Computed values

1. Cd5ZnS5Se in P3m1, No. 156, under 0.5 GPa: HSE06@PBE computed lowest direct band-gap energy E_dir 1.560 eV